Relaxed structures from a DFT study of a Ga vacancy near the interface of Al2SiO5 on GaN(0001)

They can include metastable forms and reference structures, such as a clean host or a free molecule. Learned potentials proposed many of the starting structures, and made any amorphous part.

A periodic cell (Al30Ga74H4N75O76Si15, charge +3), relaxed in HSE06:
274
Lattice="11.4785 0 0 -0.4415 11.47 0 0.5053 -0.5656 23.5528" pbc="T T T"
N 4.986 6.283 0.006
N 3.606 0.928 0.061
N 0.491 1.668 0.11
N 2.714 3.963 0.11
N 8.102 5.542 0.093
N 10.298 7.84 0.09
N 7.255 8.607 0.075
N 1.004 10.132 0.086
N 9.398 10.869 0.116
Ga 8.474 0.705 0.543
Ga 5.405 1.494 0.503
Ga 3.64 7.535 0.539
Ga 7.594 3.738 0.591
Ga 4.533 4.502 0.565
Ga 1.433 5.299 0.64
Ga 9.892 6.009 0.638
Ga 6.724 6.823 0.627
Ga 5.866 9.829 0.59
Ga 2.826 10.56 0.625
Ga 2.268 2.196 0.721
Ga 10.727 3.004 0.713
Ga 0.597 8.328 0.685
Ga 8.958 9.076 0.751
Ga -0.315 11.38 0.756
N 8.488 0.684 2.525
N 5.417 1.447 2.499
N 4.531 4.481 2.544
N 3.623 7.568 2.534
N 7.617 3.74 2.557
N 1.442 5.293 2.604
N 9.846 6.039 2.604
N 6.756 6.812 2.585
N 0.577 8.33 2.625
N 5.866 9.882 2.562
N 2.774 10.618 2.593
N 2.315 2.193 2.653
N 10.714 2.983 2.652
N 8.968 9.098 2.675
N -0.328 11.379 2.68
Ga 4.964 6.287 3.089
Ga 6.729 0.19 3.192
Ga 3.667 0.923 3.218
Ga 8.93 2.464 3.203
Ga 5.848 3.227 3.175
Ga 2.772 4.001 3.198
Ga 11.163 4.774 3.248
Ga 8.065 5.529 3.196
Ga 1.903 7.061 3.243
Ga 7.176 8.593 3.215
Ga 4.097 9.336 3.185
Ga 0.554 1.698 3.283
Ga 10.295 7.815 3.262
Ga 1.021 10.111 3.263
Ga 9.368 10.893 3.258
N 4.967 6.293 5.025
N 6.732 0.192 5.168
N 3.654 0.924 5.196
N 0.564 1.698 5.239
N 8.939 2.465 5.173
N 5.843 3.242 5.157
N 2.771 4.002 5.185
N 11.158 4.772 5.207
N 8.054 5.533 5.175
N 1.906 7.061 5.209
N 10.296 7.828 5.226
N 7.171 8.588 5.191
N 4.096 9.336 5.173
N 1.009 10.112 5.225
N 9.377 10.886 5.218
Ga 4.542 4.571 5.713
Ga 6.674 6.79 5.705
Ga 3.706 7.527 5.741
Ga 11.594 -0.093 5.844
Ga 8.494 0.689 5.819
Ga 5.408 1.467 5.8
Ga 2.342 2.219 5.818
Ga 10.708 2.982 5.802
Ga 7.613 3.74 5.773
Ga 1.45 5.279 5.81
Ga 9.82 6.042 5.803
Ga 8.94 9.089 5.816
Ga 5.848 9.875 5.792
Ga 2.78 10.602 5.832
Ga 0.593 8.328 5.853
N 7.606 3.742 7.749
N 4.612 4.882 7.7
N 6.376 6.707 7.689
N 3.938 7.305 7.722
N 11.587 -0.102 7.82
N 8.497 0.688 7.789
N 5.389 1.535 7.773
N 2.372 2.257 7.805
N 10.714 2.991 7.764
N 1.442 5.293 7.779
N 9.761 6.046 7.767
N 0.659 8.302 7.835
N 8.905 9.044 7.791
N 5.842 9.893 7.765
N 2.799 10.544 7.82
N 4.982 6.297 8.165
Ga 7.953 5.543 8.318
Ga 6.717 0.221 8.39
Ga 3.658 0.908 8.403
Ga 0.552 1.714 8.392
Ga 8.957 2.478 8.375
Ga 5.817 3.359 8.355
Ga 2.807 4.093 8.397
Ga 11.141 4.777 8.374
Ga 2.027 7.01 8.44
Ga 10.303 7.81 8.388
Ga 7.088 8.551 8.37
Ga 4.152 9.241 8.435
Ga 9.352 10.855 8.436
Ga 1.006 10.117 8.478
N 8.962 2.509 10.35
N 5.784 3.297 10.309
N 11.185 4.791 10.341
N 8.024 5.558 10.267
N 10.317 7.811 10.341
N 7.117 8.555 10.31
N 6.701 0.214 10.363
N 3.621 0.907 10.38
N 0.506 1.712 10.359
N 2.775 4.036 10.357
N 2.015 7.067 10.409
N 4.102 9.272 10.384
N 9.305 10.868 10.426
N 0.945 10.16 10.488
Ga 7.587 3.766 10.804
Ga 5.364 1.479 10.922
Ga 2.285 2.22 10.874
Ga 9.818 6.043 10.867
Ga 8.458 0.739 10.975
Ga 10.721 3.029 10.992
Ga 1.463 5.311 10.989
O 4.973 6.269 10.985
Ga 6.768 6.81 10.976
Ga 0.604 8.314 10.964
Ga 8.913 9.033 11.003
Ga 5.845 9.882 10.967
Ga 11.48 -0.035 11.07
Ga 4.486 4.467 11.127
Ga 2.774 10.578 11.054
Ga 3.671 7.62 11.283
H 8.883 8.696 12.503
O 2.187 2.125 12.732
O 7.447 3.795 12.671
O 9.719 5.62 12.717
O 8.247 1.134 12.836
O 5.364 1.758 12.808
O 6.991 6.575 12.836
O 0.923 8.032 12.777
O 5.827 9.83 12.789
O 3.079 10.168 12.792
O 11.005 0.518 12.91
O 11.107 3.239 12.895
O 4.089 4.138 12.932
O 1.3 5.485 12.902
O 3.85 7.278 13.229
Al 6.983 2.242 13.413
Al 8.076 5.272 13.401
Al 0.6 1.851 13.548
Al 11.194 4.919 13.468
Al 3.762 2.075 13.644
Al 9.476 0.421 13.948
Al 2.217 6.702 13.927
Al 5.665 7.102 13.936
O 8.165 10.313 14.019
Si 0.353 8.682 14.159
Si 6.526 9.992 14.195
O 0.946 10.175 14.227
Si 2.585 10.573 14.264
O 10.277 8.445 14.432
O 3.274 0.664 14.505
Si 4.21 4.646 14.473
O 5.483 5.568 14.75
O 6.768 8.396 14.702
Al 8.69 8.876 14.93
O 8.465 4.989 15.037
O 7.089 2.48 15.071
O 4.018 3.135 15.121
O 2.948 5.481 15.139
O 1.115 7.551 15.123
O 0.743 1.811 15.231
O 11.115 5.301 15.217
O 5.941 10.954 15.303
O 9.615 0.906 15.559
O 3.191 9.866 15.583
Si 9.695 4.9 16.013
Al 1.103 0.797 16.539
Al 0.088 6.818 16.538
O 8.761 9.387 16.512
Si 6.645 2.523 16.573
O 10.056 3.449 16.682
O 5.284 1.634 16.82
Al 3.575 2.454 16.834
O 0.748 10.558 16.762
Al 6.162 -0.061 16.965
O 1.89 3.515 16.959
Al 2.836 5.097 17.042
O 9.745 6.221 16.992
O 2.755 0.919 17.207
Al 9.467 1.47 17.166
Al 2.82 10.576 17.156
O 6.738 3.917 17.298
O 1.5 6.215 17.429
O 7.572 1.383 17.458
Al 0.25 3.257 17.467
O 11.248 8.204 17.531
O 4.096 3.933 17.745
O 3.921 6.611 17.687
O 11.366 1.442 17.818
O 6.768 6.818 17.811
Si 0.504 9.516 17.979
Si 8.318 9.735 17.987
O 6.713 10.14 17.957
O 4.384 10.794 18.017
O 2.135 9.135 18.169
Al 8.485 6.727 18.326
O 9.44 -0.214 18.356
Si 5.343 6.893 18.54
Al 2.449 7.388 18.459
Al 5.626 4.104 18.64
O 11.328 4.107 18.92
O 8.6 8.426 18.878
O 9.194 2.491 19.016
O 8.855 5.237 19.244
Al 5.417 9.989 19.222
O 11.404 10.345 19.201
Al 10.874 0.267 19.266
O 4.924 8.288 19.258
Al 7.589 1.739 19.44
Si 9.824 4.003 19.492
O 5.392 5.597 19.573
O 6.245 2.824 19.661
O 7.085 0.165 20.086
O 2.09 6.973 20.051
O 10.736 0.954 20.935
O 10.218 3.695 21.111
O 5.351 10.004 21.063
O 7.842 2.153 21.275
O 1.47 2.573 21.342
O 2.337 4.739 21.33
O 9.392 7.277 21.338
O 8.033 9.831 21.346
O 1.779 -0.371 21.375
O 4.67 2.713 21.431
O 6.351 7.515 21.37
O 2.927 9.022 21.414
Si 6.312 2.993 21.515
O 6.742 4.536 21.514
Al 5.674 5.893 21.539
O 0.297 6.018 21.484
Si 2.419 6.371 21.503
O 4.057 6.685 21.535
O 0.233 8.65 21.485
Si 6.755 10.775 21.501
Al 0.499 4.226 21.605
Al 4.607 8.439 21.592
Al 9.543 2.133 21.693
Al 7.94 8.126 21.732
Al 0.888 1.004 21.806
Al 3.09 3.232 21.813
Si 10.883 7.308 21.881
Si 1.523 9.585 21.862
H 4.044 0.353 22.596
H 8.553 4.988 22.626
H 9.914 10.225 22.652
N 7.197 -0.345 23.268
N 6.37 2.682 23.404
N 2.32 6.523 23.39
N 9.499 1.927 23.529
N 11.693 4.161 23.531
N 4.644 8.748 23.532

A periodic cell (Al30Ga74H4N75O76Si15, charge +3), relaxed in HSE06:
274
Lattice="11.4785 0 0 -0.4415 11.47 0 0.5053 -0.5656 23.5528" pbc="T T T"
N 3.606 0.928 0.049
N 4.986 6.282 0.006
N 0.488 1.669 0.105
N 2.712 3.964 0.107
N 8.1 5.545 0.097
N 10.301 7.84 0.09
N 7.256 8.605 0.077
N 1.003 10.13 0.083
N 9.397 10.871 0.11
Ga 8.475 0.709 0.538
Ga 5.404 1.495 0.496
Ga 3.642 7.532 0.544
Ga 7.593 3.74 0.591
Ga 4.532 4.5 0.564
Ga 1.432 5.3 0.639
Ga 9.89 6.01 0.641
Ga 6.719 6.822 0.634
Ga 5.867 9.833 0.58
Ga 2.825 10.562 0.617
Ga 2.267 2.195 0.712
Ga 10.727 3.006 0.711
Ga 0.6 8.327 0.685
Ga 8.961 9.078 0.745
Ga -0.315 11.381 0.75
N 8.491 0.691 2.519
N 5.416 1.445 2.486
N 4.526 4.474 2.536
N 3.631 7.565 2.547
N 5.87 9.89 2.548
N 2.311 2.188 2.64
N 10.713 2.987 2.65
N 7.616 3.746 2.556
N 1.44 5.299 2.602
N 9.842 6.04 2.61
N 6.747 6.813 2.599
N 0.582 8.328 2.629
N 2.773 10.62 2.585
N 8.974 9.1 2.669
N -0.328 11.378 2.674
Ga 4.958 6.264 3.107
Ga 6.731 0.198 3.183
Ga 3.666 0.927 3.21
Ga 8.928 2.471 3.204
Ga 5.845 3.222 3.175
Ga 2.766 3.995 3.196
Ga 8.062 5.53 3.201
Ga 1.908 7.06 3.248
Ga 7.179 8.604 3.196
Ga 4.103 9.346 3.166
Ga 0.552 1.699 3.277
Ga 11.164 4.777 3.251
Ga 10.298 7.817 3.261
Ga 1.022 10.112 3.258
Ga 9.369 10.9 3.251
N 5.847 3.22 5.134
N 4.957 6.245 5.058
N 6.742 0.197 5.155
N 3.651 0.925 5.186
N 0.549 1.694 5.229
N 8.936 2.478 5.174
N 2.743 3.985 5.157
N 11.156 4.781 5.211
N 8.04 5.548 5.197
N 1.93 7.066 5.231
N 10.303 7.83 5.228
N 7.178 8.61 5.17
N 4.11 9.357 5.153
N 1.009 10.111 5.222
N 9.376 10.893 5.21
Ga 6.663 6.825 5.653
Ga 3.738 7.553 5.694
Ga 11.592 -0.092 5.839
Ga 8.497 0.7 5.815
Ga 5.409 1.458 5.801
Ga 2.327 2.21 5.818
Ga 10.706 2.987 5.801
Ga 7.592 3.741 5.776
Ga 4.514 4.493 5.79
Ga 1.462 5.271 5.813
Ga 9.818 6.046 5.807
Ga 8.95 9.098 5.8
Ga 5.86 9.893 5.779
Ga 2.779 10.611 5.816
Ga 0.602 8.329 5.857
N 4.486 4.471 7.689
N 6.341 6.86 7.67
N 4.06 7.423 7.706
N 11.58 -0.119 7.816
N 8.507 0.699 7.79
N 5.398 1.443 7.77
N 2.302 2.18 7.799
N 10.708 2.996 7.765
N 7.577 3.752 7.752
N 1.458 5.292 7.782
N 9.754 6.052 7.772
N 0.672 8.296 7.84
N 8.941 9.066 7.782
N 5.865 9.908 7.761
N 2.781 10.554 7.808
N 5.113 6.748 8.233
Ga 5.769 3.282 8.344
Ga 7.953 5.538 8.328
Ga 6.736 0.227 8.403
Ga 3.642 0.913 8.399
Ga 0.526 1.692 8.396
Ga 8.947 2.499 8.373
Ga 2.8 4.003 8.376
Ga 11.151 4.78 8.372
Ga 10.316 7.808 8.391
Ga 7.164 8.673 8.399
Ga 9.366 10.876 8.441
Ga 2.036 7 8.453
Ga 4.16 9.381 8.46
Ga 0.999 10.114 8.482
N 8.956 2.512 10.35
N 5.785 3.262 10.318
N 11.18 4.791 10.339
N 8.013 5.559 10.264
N 10.319 7.809 10.342
N 7.129 8.561 10.319
N 6.707 0.202 10.38
N 3.615 0.899 10.383
N 0.49 1.701 10.367
N 2.75 4.008 10.36
N 2.024 7.061 10.408
N 4.105 9.282 10.392
N 9.304 10.867 10.431
N 0.943 10.156 10.493
Ga 7.569 3.758 10.801
Ga 5.36 1.465 10.934
Ga 2.272 2.207 10.881
Ga 9.814 6.039 10.865
Ga 8.461 0.743 10.982
Ga 10.715 3.029 10.992
Ga 1.466 5.293 10.984
O 4.969 6.251 10.969
Ga 6.759 6.808 10.971
Ga 0.608 8.308 10.965
Ga 8.927 9.034 11.021
Ga 5.85 9.882 10.992
Ga 11.476 -0.038 11.083
Ga 4.473 4.44 11.093
Ga 2.766 10.583 11.07
Ga 3.679 7.611 11.277
H 8.904 8.695 12.516
O 2.179 2.105 12.74
O 7.443 3.796 12.671
O 9.713 5.62 12.713
O 8.244 1.132 12.842
O 5.36 1.739 12.822
O 6.992 6.585 12.828
O 0.93 8.034 12.776
O 5.824 9.768 12.809
O 3.088 10.182 12.804
O 10.999 0.511 12.922
O 11.104 3.238 12.896
O 4.087 4.129 12.919
O 1.295 5.488 12.897
O 3.851 7.278 13.219
Al 6.978 2.243 13.414
Al 8.069 5.273 13.399
Al 11.191 4.92 13.464
Al 0.592 1.849 13.556
Al 3.757 2.07 13.648
Al 2.219 6.699 13.92
Al 5.668 7.107 13.932
Al 9.469 0.417 13.956
O 8.163 10.304 14.023
Si 0.358 8.681 14.161
Si 6.529 9.974 14.21
O 0.949 10.174 14.229
Si 2.586 10.577 14.276
O 10.282 8.442 14.435
O 3.268 0.667 14.527
Si 4.212 4.644 14.458
O 5.485 5.566 14.733
O 6.781 8.383 14.726
Al 8.698 8.871 14.941
O 8.462 4.996 15.034
O 7.093 2.48 15.073
O 4.02 3.138 15.117
O 2.953 5.481 15.129
O 1.12 7.549 15.121
O 0.734 1.814 15.24
O 11.113 5.303 15.214
O 5.938 10.946 15.305
O 9.608 0.902 15.566
O 3.193 9.865 15.591
Si 9.692 4.902 16.01
Al 1.104 0.797 16.544
Al 0.091 6.816 16.535
O 8.776 9.398 16.518
Si 6.643 2.523 16.572
O 10.053 3.45 16.676
O 5.282 1.634 16.815
Al 3.575 2.454 16.83
O 0.75 10.558 16.763
Al 6.162 -0.061 16.966
O 1.892 3.517 16.951
Al 2.84 5.098 17.035
O 9.745 6.223 16.989
O 2.754 0.922 17.217
Al 9.464 1.473 17.171
Al 2.822 10.579 17.163
O 6.737 3.917 17.297
O 1.504 6.213 17.425
O 7.568 1.381 17.459
Al 0.251 3.256 17.455
O 11.253 8.201 17.529
O 4.097 3.933 17.744
O 3.923 6.613 17.684
O 11.365 1.442 17.819
O 6.77 6.819 17.811
Si 0.505 9.514 17.978
Si 8.321 9.738 17.991
O 6.714 10.137 17.954
O 4.386 10.797 18.022
O 2.136 9.136 18.172
Al 8.486 6.728 18.326
O 9.436 -0.21 18.364
Si 5.345 6.894 18.539
Al 2.45 7.387 18.456
Al 5.625 4.105 18.639
O 11.327 4.107 18.909
O 8.601 8.426 18.878
O 9.193 2.492 19.01
O 8.857 5.238 19.242
Al 5.421 9.991 19.224
O 11.4 10.343 19.199
Al 10.875 0.268 19.266
O 4.927 8.289 19.258
Al 7.588 1.736 19.438
Si 9.826 4.004 19.486
O 5.392 5.597 19.572
O 6.245 2.824 19.659
O 2.091 6.973 20.048
O 7.079 0.162 20.081
O 10.736 0.955 20.933
O 10.221 3.695 21.105
O 5.35 10.002 21.066
O 7.843 2.15 21.271
O 1.47 2.574 21.339
O 2.335 4.74 21.328
O 9.392 7.275 21.34
O 8.032 9.828 21.344
O 1.778 -0.372 21.372
O 4.67 2.717 21.428
O 6.351 7.514 21.37
O 2.926 9.02 21.413
Si 6.313 2.994 21.512
O 6.745 4.537 21.512
Al 5.674 5.892 21.539
O 0.299 6.019 21.483
Si 2.42 6.371 21.501
O 4.058 6.683 21.534
O 0.231 8.649 21.483
Si 6.755 10.774 21.499
Al 0.499 4.227 21.605
Al 4.606 8.437 21.591
Al 9.544 2.135 21.69
Al 7.94 8.123 21.732
Al 0.888 1.005 21.803
Al 3.09 3.233 21.81
Si 10.884 7.307 21.881
Si 1.522 9.584 21.86
H 4.044 0.352 22.584
H 8.549 4.995 22.63
H 9.912 10.227 22.645
N 7.198 -0.344 23.263
N 6.371 2.683 23.399
N 2.322 6.524 23.391
N 9.499 1.931 23.526
N 11.691 4.163 23.531
N 4.643 8.746 23.533

A periodic cell (Al30Ga74H4N75O76Si15, charge +2, net moment 1 μB), relaxed in HSE06:
274
Lattice="11.4785 0 0 -0.4415 11.47 0 0.5053 -0.5656 23.5528" pbc="T T T"
N 3.606 0.923 0.049
N 4.986 6.279 0
N 0.488 1.664 0.103
N 2.712 3.961 0.106
N 8.099 5.543 0.094
N 10.3 7.837 0.09
N 7.255 8.601 0.078
N 1.004 10.127 0.083
N 9.397 10.866 0.11
Ga 8.476 0.706 0.543
Ga 5.404 1.492 0.5
Ga 7.593 3.738 0.594
Ga 4.532 4.499 0.572
Ga 1.432 5.297 0.644
Ga 9.889 6.006 0.647
Ga 6.717 6.818 0.643
Ga 3.645 7.528 0.557
Ga 5.866 9.827 0.592
Ga 2.827 10.558 0.628
Ga 2.268 2.19 0.715
Ga 10.727 3.002 0.714
Ga 0.6 8.323 0.691
Ga 8.959 9.073 0.752
Ga -0.315 11.377 0.755
N 8.491 0.687 2.518
N 5.417 1.44 2.483
N 4.528 4.473 2.537
N 3.634 7.558 2.548
N 2.311 2.182 2.637
N 10.713 2.984 2.648
N 7.617 3.742 2.552
N 1.44 5.297 2.599
N 9.842 6.037 2.609
N 6.745 6.808 2.598
N 0.584 8.324 2.628
N 5.87 9.883 2.552
N 2.776 10.614 2.589
N 8.973 9.095 2.671
N -0.328 11.373 2.674
Ga 4.96 6.261 3.138
Ga 6.731 0.191 3.192
Ga 3.668 0.923 3.219
Ga 8.928 2.468 3.21
Ga 5.847 3.218 3.18
Ga 2.766 3.991 3.201
Ga 8.06 5.528 3.212
Ga 7.177 8.595 3.216
Ga 4.104 9.336 3.189
Ga 0.553 1.695 3.283
Ga 11.165 4.774 3.257
Ga 1.913 7.056 3.26
Ga 10.299 7.813 3.269
Ga 1.023 10.108 3.267
Ga 9.368 10.894 3.258
N 5.852 3.211 5.126
N 2.735 3.979 5.148
N 4.958 6.238 5.077
N 6.743 0.19 5.155
N 3.653 0.922 5.186
N 0.548 1.69 5.228
N 8.937 2.473 5.173
N 11.156 4.778 5.21
N 8.044 5.541 5.19
N 1.93 7.061 5.228
N 10.304 7.827 5.228
N 7.179 8.599 5.176
N 4.11 9.345 5.163
N 1.011 10.108 5.224
N 9.376 10.89 5.21
Ga 6.661 6.81 5.71
Ga 11.592 -0.097 5.846
Ga 8.496 0.696 5.822
Ga 5.411 1.454 5.811
Ga 2.327 2.208 5.827
Ga 10.706 2.984 5.806
Ga 7.59 3.739 5.782
Ga 4.51 4.479 5.806
Ga 1.463 5.269 5.819
Ga 9.816 6.043 5.813
Ga 3.74 7.535 5.756
Ga 8.949 9.095 5.813
Ga 5.862 9.884 5.799
Ga 2.784 10.606 5.83
Ga 0.607 8.323 5.864
N 4.457 4.379 7.67
N 6.441 6.92 7.687
N 4.019 7.507 7.732
N 11.579 -0.121 7.818
N 8.513 0.705 7.793
N 5.406 1.425 7.773
N 2.283 2.164 7.8
N 10.707 2.998 7.767
N 7.576 3.755 7.753
N 1.456 5.291 7.784
N 9.752 6.055 7.773
N 0.684 8.293 7.842
N 8.961 9.079 7.786
N 5.878 9.917 7.769
N 2.78 10.57 7.813
Ga 5.763 3.268 8.337
Ga 7.919 5.568 8.308
Ga 6.74 0.213 8.404
Ga 3.643 0.915 8.395
Ga 0.518 1.686 8.397
Ga 8.942 2.507 8.37
Ga 2.792 3.986 8.367
Ga 11.15 4.788 8.367
N 5.159 6.865 8.351
Ga 2.089 7.004 8.431
Ga 10.324 7.812 8.386
Ga 7.168 8.639 8.382
Ga 4.157 9.355 8.442
Ga 9.366 10.874 8.441
Ga 1.007 10.115 8.477
N 5.785 3.256 10.32
N 11.177 4.793 10.338
N 8.007 5.562 10.256
N 10.323 7.811 10.34
N 7.14 8.571 10.325
N 6.71 0.204 10.386
N 3.615 0.904 10.385
N 0.485 1.7 10.371
N 8.954 2.517 10.351
N 2.741 4.003 10.361
N 2.028 7.06 10.401
N 4.106 9.291 10.397
N 9.307 10.872 10.435
N 0.946 10.157 10.495
Ga 7.565 3.765 10.79
Ga 9.805 6.042 10.848
Ga 5.361 1.462 10.932
Ga 2.268 2.204 10.879
Ga 6.745 6.814 10.944
Ga 8.461 0.747 10.977
Ga 10.712 3.032 10.986
Ga 1.466 5.298 10.968
O 4.966 6.233 11.025
Ga 0.615 8.305 10.953
Ga 8.927 9.035 11.019
Ga 5.853 9.879 10.982
Ga 11.478 -0.041 11.08
Ga 4.467 4.43 11.082
Ga 2.773 10.584 11.064
Ga 3.686 7.61 11.253
H 8.938 8.71 12.52
O 2.173 2.101 12.744
O 7.442 3.803 12.668
O 9.714 5.629 12.706
O 8.245 1.14 12.843
O 5.36 1.737 12.828
O 7 6.601 12.816
O 0.941 8.048 12.777
O 5.819 9.771 12.808
O 3.091 10.23 12.812
O 10.999 0.512 12.93
O 11.101 3.243 12.899
O 4.076 4.109 12.921
O 1.295 5.497 12.891
O 3.848 7.296 13.22
Al 6.978 2.252 13.408
Al 8.068 5.286 13.382
Al 11.191 4.929 13.45
Al 0.586 1.854 13.556
Al 3.756 2.086 13.642
Al 2.219 6.715 13.904
Al 5.664 7.114 13.904
Al 9.466 0.421 13.951
O 8.16 10.309 14.021
Si 0.366 8.693 14.16
Si 6.526 9.974 14.206
O 0.952 10.187 14.238
Si 2.588 10.605 14.283
Si 4.209 4.65 14.449
O 10.292 8.45 14.446
O 3.26 0.697 14.553
O 5.482 5.573 14.713
O 6.781 8.384 14.721
Al 8.695 8.871 14.926
O 8.457 5.01 15.023
O 7.093 2.48 15.071
O 4.025 3.148 15.124
O 2.95 5.489 15.123
O 1.126 7.558 15.121
O 0.718 1.824 15.247
O 11.111 5.311 15.206
O 5.938 10.942 15.308
O 9.602 0.896 15.566
O 3.194 9.888 15.598
Si 9.687 4.909 15.996
Al 1.101 0.795 16.539
Al 0.092 6.819 16.522
O 8.769 9.392 16.509
Si 6.636 2.521 16.567
O 10.043 3.453 16.658
O 5.276 1.63 16.812
Al 3.569 2.454 16.821
O 0.748 10.557 16.768
O 1.889 3.52 16.936
Al 6.158 -0.063 16.964
Al 2.838 5.098 17.022
O 9.742 6.224 16.983
O 2.745 0.926 17.23
Al 9.456 1.468 17.167
Al 2.819 10.585 17.172
O 6.726 3.914 17.295
Al 0.243 3.252 17.423
O 1.502 6.214 17.419
O 7.56 1.378 17.458
O 11.254 8.197 17.529
O 4.086 3.93 17.747
O 3.922 6.61 17.681
O 11.358 1.44 17.812
O 6.77 6.814 17.808
Si 0.503 9.511 17.98
Si 8.318 9.732 17.981
O 6.712 10.135 17.954
O 4.385 10.8 18.03
O 2.135 9.135 18.175
Al 8.487 6.724 18.318
O 9.433 -0.215 18.358
Si 5.345 6.889 18.535
Al 2.448 7.382 18.455
Al 5.616 4.099 18.639
O 11.324 4.1 18.882
O 8.602 8.423 18.87
O 9.19 2.488 18.999
O 8.86 5.235 19.236
O 4.929 8.286 19.25
Al 5.422 9.987 19.224
O 11.395 10.34 19.199
Al 10.872 0.268 19.26
Al 7.586 1.735 19.437
Si 9.83 3.999 19.473
O 5.39 5.594 19.568
O 6.241 2.819 19.657
O 2.09 6.968 20.048
O 7.082 0.16 20.085
O 10.736 0.953 20.927
O 10.228 3.689 21.091
O 5.35 9.998 21.065
O 7.847 2.154 21.265
O 1.47 2.57 21.338
O 2.335 4.738 21.328
O 9.392 7.276 21.338
O 8.031 9.822 21.341
O 1.776 -0.377 21.369
O 4.669 2.718 21.424
O 6.351 7.512 21.368
O 2.927 9.018 21.411
Si 6.312 2.993 21.515
O 6.745 4.536 21.506
Al 5.675 5.891 21.545
O 0.292 6.014 21.479
Si 2.423 6.37 21.502
O 4.059 6.682 21.527
O 0.234 8.644 21.482
Si 6.755 10.769 21.502
Al 0.5 4.225 21.611
Al 4.606 8.435 21.6
Al 9.546 2.135 21.689
Al 7.939 8.119 21.738
Al 0.888 1.001 21.803
Al 3.09 3.232 21.812
Si 10.883 7.303 21.883
Si 1.523 9.581 21.863
H 4.043 0.343 22.584
H 8.547 4.996 22.628
H 9.912 10.222 22.646
N 7.199 -0.347 23.262
N 6.37 2.68 23.395
N 2.323 6.522 23.387
N 9.5 1.928 23.522
N 11.69 4.16 23.529
N 4.644 8.742 23.534
